DFT results

* Si2C [Fd-3m], (001) surface, 10.1 Å film: PBEsol surface energy 1.0 J/m2
* monoclinic BiSbTe₃ [C2/m], 2D sheet, 2 layers thick: PBE+D3(BJ) cleavage energy 0.5 J/m2
* HfO2 [P42/nmc], (100) surface, 5.4 Å film: PBE mean distance to the nearest neighbour 2.066 Å, distance between the film's outermost nuclei 3.912 Å, shortest distance between two atoms 2.042 Å
* rhombohedral perovskite AlLaO₃: PBE lattice constant a 5.411 Å, lattice constant c 13.19 Å; vs expt.: a = 3.792 Å (pseudocubic perovskite, single crystal, pseudocubic cell)